Simulation summary

tetragonal Sc2MgAl [#123]
functional: DFT (r2SCAN)
lightness (L*): 82
a* coordinate in CIELAB color space: -2
color parameter b*: 2
chroma in the CIE L*a*b* colour space: 3

Sr2Pd2ZnGa [Ibam]
functional: DFT (r2SCAN)
lightness (L*): 83
a* coordinate in CIELAB color space: -2
color parameter b*: 11
chroma in the CIE L*a*b* colour space: 11

tetragonal MgPd5Si [#123]
functional: DFT (r2SCAN)
lightness (L*): 80
a* coordinate in CIELAB color space: 2
color parameter b*: -1
chroma in the CIE L*a*b* colour space: 2

monoclinic Pd4Au5Ga [#12]
functional: DFT (r2SCAN)
lightness (L*): 82
a* coordinate in CIELAB color space: 0.00
color parameter b*: 6
chroma in the CIE L*a*b* colour space: 6